Calculated properties

formula	symmetry	system	functional	remark	result
alpha-quartz SiO2	P3221	C on O's site next to C on O's site, in its lowest form at each charge	HSE	depends on the cell's size; not checked against measurements	lowest eigenvalue of the elastic dipole tensor in charge state 0 (positive for lattice expansion) -12.2 eV; P$_{2}$ (q = 0), elastic dipole tensor eigenvalue with P$_{1}$ ≤ P$_{2}$ ≤ P$_{3}$ (positive for expansion) -1.6 eV; largest principal value of the elastic dipole tensor in charge state 0 (positive for lattice expansion) 1.1 eV
abstraction reaction SiH$_{2}$I$_{2}$ + NH$_{2}$ → SiHI$_{2}$ + NH$_{3}$ in the gas phase	-	-	ωB97X-D3(BJ)	-	d(Si-H) for the reacting bond of reactant 1 1.48 Å; MBO of the reacting Si–H bond in reactant 1 0.94; atomic charge of Si in the first reactant from Hirshfeld population analysis 0.24 e
H$_{2}$ adsorbed on the Al-terminated Al$_{3}$Ti(110) surface pre-covered by 21.4 H nm⁻²	-	surface cell area 1.4 nm²	rev-vdW-DF2	-	Bader charge on the adsorbate (net) -0.01 e; change in surface work function after adsorption 0.00 eV; maximum harmonic vibrational wavenumber of the adsorbate 4258 cm-1
wurtzite ZnO(10-10) face after fluorination to 11.9 F atoms per nm²	-	C atom (bonded to 3 H and Si; one of 3 alike) of intact adsorbed SiMe3Cl, areal coverage of 0.75 per square nanometer	r2SCAN ΔSCF on r2SCAN+rVV10 geometries	not checked against measurements; the surface is metastable, as it has a lower form; at best metastable, as a reacted form is lower; a bond of the surface opens	C 1s core-level shift with respect to C bound to 3 H and Si in gaseous trimethylchlorosilane 0.56 eV; ground-state (initial-state) contribution to the C 1s binding-energy shift relative to C bonded to 3 H and Si in gaseous SiMe3Cl 1.40 eV; final-state contribution to the C 1s core-level shift vs. C bonded to 3 H and Si in gas-phase SiMe3Cl -0.84 eV
Ti5Si3	P63/mcm	Fe migration by the interstitial mechanism	PBEsol on r2SCAN geometries	-	m_Fe at the TS 0 μ_B
2H-AlN	-	tungsten-for-aluminum substitution, charge -1, spin 2, about Cs symmetry, nucleus: Al with 4 N at 1.85 to 1.90 Å, 3.17 Å from the atom with the most spin, mean of 2 alike	HSE	sensitive to the k-mesh; the isotropic part lacks core polarization	²⁷Al Fermi contact coupling A$_{iso}$ 7.90 MHz; axial part b of the aluminum-27 hyperfine interaction (A∥ = A$_{iso}$ + 2b) 0.58 MHz
uncovered (111) face of aluminum	-	surface Al atom (bonded to 7 Al, and to C of the adsorbate; 0.2 Å above the adsorbate-free surface's top heavy atom) beside the adsorbed product of the step OMe* → H2C=O* + H* (earlier: OMe is adsorbed alone), areal coverage of 0.91 per square nanometer	r2SCAN on r2SCAN+rVV10 geometries	the product may have lower forms	ground-state Bader charge of Al 0.95 e; Bader charge of Al with the core hole (hole charge included) -0.33 e
interfacial diffusion of Si at the Rh(111)/α-quartz SiO$_{2}$(0001) coincidence interface with O termination	-	13:4 surface unit cells, twist angle 13.9°, in-plane strain in SiO$_{2}$ of -1.5% and -1.5%	RPBE	the same calculation in r2SCAN missed its lab check; an idealized interface; metastable, as the host can rebuild around the defect	energy penalty for Si as an interstitial or interstitialcy relative to its most stable state there 1.79 eV
cubic AlIr	Pm-3m	osmium diffusion by exchange with a vacancy, Ir-site substitutional–vacancy pair, vacancy also on the Ir site	RPBE on r2SCAN geometries	not checked against measurements; an upper bound; activation energies built on it missed their lab check	migration energy for three-dimensional diffusion 5.33 eV; peak energy of the highest impurity–vacancy exchange step, measured from the most strongly bound impurity–vacancy pair 4.75 eV
amorphous indium gallium zinc oxide with an atomic ratio of In:Ga:Zn = 5:1:6	-	Zn atom (bonded to 4 O; 3.74 Å from the defect) at an O vacancy with one H 2.7 Å away (charge -1; as H on metal; the missing O was bonded to 1 In, 1 Ga and 1 Zn; the metals nearest to the vacant site are Ga at 1.6 Å, Zn at 1.7 Å, In at 2.3 Å, Zn at 3.2 Å and Zn at 3.7 Å)	LAK on r2SCAN geometries	such values missed their lab check; a learned potential made the glass; it may ionize in a larger cell; metals trap two of the electrons, and in HSE06 such forms are almost never as stable as charge +1	nuclear quadrupole coupling constant C_Q of ⁶⁷Zn 28.9 MHz
MgO	Fm-3m	Cr on Mg's site, charge +2, spin 1, about C2h symmetry, nucleus: Cr with 6 O at 1.92 to 1.99 Å, part of the defect and with the most spin	HSE	-	atomic spin population (Voronoi partitioning) 1.981 electrons; s contribution to the site's PAW-sphere spin magnetisation 0.016 electrons; PAW-sphere p spin population of the atom 0.023 electrons; atomic d spin population ρ$_{d}$ (PAW sphere) 1.960 electrons
amorphous indium-zinc oxide (1:5 In:Zn)	-	O atom (bonded to 4 Zn; 2.57 Å from the defect) at an O vacancy holding one H (charge +1; as H on metal; the missing O was bonded to 2 In and 2 Zn; nearest metals Zn at 2.0 Å, Zn at 2.0 Å, In at 2.2 Å, In at 2.9 Å and Zn at 3.2 Å)	r²SCAN	such values missed their lab check; a learned potential made the glass	oxygen-17 quadrupolar coupling C_Q 1.82 MHz; quadrupole asymmetry parameter η 0.89
cubic F$_{2}$Sr	Fm-3m	CaF2-type, under uniaxial tensile stress along [100]	r²SCAN	past the first instability in r2SCAN	d(F–F) (most elongated F–F bond, tensile strain ε = 32.5%) 3.835 Å; d(F–F) (most elongated F–F bond, tensile strain ε = 35%) 3.907 Å; d(F–F) (most elongated F–F bond, tensile strain ε = 37.5%) 3.980 Å; d(F–F) (most elongated F–F bond, tensile strain ε = 40%) 4.052 Å; d(F–F) (most elongated F–F bond, tensile strain ε = 42.5%) 4.124 Å; d(F–F) (most elongated F–F bond, tensile strain ε = 45%) 4.197 Å
amorphous In-Zn oxide (In:Zn = 5:1)	-	metal atom (of those within 4 Å) whose 1s level changes most at interstitial H (charge +1)	r²SCAN	such values missed their lab check; a learned potential made the glass; some sites include a lasting rearrangement of the glass	arithmetic mean of the unsigned ⁶⁷Zn quadrupole couplings C_Q (eQV_zz/h) at 7 such zinc sites 26.4 MHz; smallest absolute ⁶⁷Zn NQCC (C_Q) of 7 sites with Zn in that position 16.5 MHz; ⁶⁷Zn C_Q magnitude (max of 7 Zn sites) 55.4 MHz; site-to-site variation in the absolute ⁶⁷Zn quadrupole coupling constant C_Q (1σ, 7 zinc sites) 14.9 MHz
cubic CTa	Fm-3m	Br at a vacancy trap on the C sublattice, Br adjacent to 6 Ta and 12 C	r²SCAN	-	Br Bader charge -0.77 e; volume of the Br atom's Bader basin 16.8 Å3
tetragonal GeO$_{2}$	-	copper-for-germanium substitution, charge 0, spin 3/2, about Cs symmetry, nucleus: O with 2 Ge at 1.85 Å and 1 Cu at 1.95 Å, 1.95 Å from the atom with the most spin, mean of 2 alike	HSE	-	¹⁷O A-tensor eigenvalue of smallest magnitude -20.1 MHz; ¹⁷O principal hyperfine coupling constant (middle by magnitude) -22.1 MHz; ¹⁷O A-tensor eigenvalue of largest magnitude -42.6 MHz; core-polarisation term of the isotropic ¹⁷O HFCC 6.13 MHz